At the r2SCAN+D3(BJ) level, a nanosheet of Sc2Se3 (two monolayers in the same orientation, selenium above selenium) shows a conduction band minimum below the vacuum level of 4.92 eV.

According to PET-OMAD-S (machine-learned potential), Nb4C3 in R-3m has a V/N of 12.3 Å3/atom.

According to PBEsol, MnFeB in P4/mbm (m/n superlattice, m = 1, n = 1) has a theoretical band gap Eg of 0.00 eV.

According to vdW-DF2, NaScS2 in P3m1 has an E_form of -1.97 eV atom⁻¹.

At the PBEsol level, Mn2AlIn in P4/mmm shows a net magnetization of 1.28 μB/atom.

According to EAM (force field), Zr2Co2Ni in Immm has a V/N of 15.1 Å3/atom.

According to r2SCAN, In2SbAs in P4/nmm (m/n superlattice, m = 2, n = 2) has a compression modulus of 61 GPa.

At the r2SCAN level, ZrNbC in P3m1 (m/n superlattice, m = 1, n = 1) shows a V/N of 15.5 Å3/atom.